Computed values

1. single In adatom on clean RuAl(110): rev-vdW-DF2 nearest Ru neighbor distance at the minimum-energy binding site 2.71 Å, adsorption height at the most stable site, measured from the clean surface's topmost atom 2.23 Å, Bader charge at the lowest-energy site 0.30 e, adatom spin moment magnitude (Hirshfeld) at the preferred adsorption site 0.00 μ_B
2. lone W adatom on the Ti-alloyed Ru(0001) surface, with Ti in 25% of top-layer sites: r²SCAN+rVV10 (remark: the added element's arrangement is assumed) nearest Ru neighbor distance at the minimum-energy binding site 2.34 Å, adsorption height at the most stable site, measured from the clean surface's topmost atom 1.60 Å, Bader charge at the lowest-energy site 0.37 e, adatom spin moment magnitude (Hirshfeld) at the preferred adsorption site 0.00 μ_B
3. lone W adatom on the Ru-alloyed Cu(111) surface, with Ru in 25% of top-layer sites: PBEsol (remark: the adatom is metastable, as it's lower once it enters or rearranges the surface; the added element's arrangement is assumed) nearest Ru neighbor distance at the minimum-energy binding site 2.14 Å, adsorption height at the most stable site, measured from the clean surface's topmost atom 1.75 Å, Bader charge at the lowest-energy site 0.44 e, adatom spin moment magnitude (Hirshfeld) at the preferred adsorption site 0.89 μ_B
4. single Co atom adsorbed on a pseudomorphic Ru bilayer on Ir(111): r²SCAN+rVV10 (remark: the added element's arrangement is assumed) nearest-neighbour distance to Ru at the saddle point for the most facile hop 2.36 Å, elevation above the unadsorbed surface's outermost atom at the activated state of the easiest hop 1.84 Å, Bader charge at the transition state of the lowest-barrier hop 0.21 e, magnitude of the adatom's Hirshfeld spin moment at the transition state of the lowest-barrier hop 2.27 μ_B